{"compound": "TiWO5", "space_group": "P42/mnm", "method": "r²SCAN+rVV10", "formation energy per atom [eV atom⁻¹]": -2.68}
{"compound": "CrRuO4", "space_group": "P21/c", "method": "r2SCAN", "maximum on-site magnetic moment [μB]": 2.06, "net magnetization [T]": 0.00, "abs(P(E_F)) [%]": 95}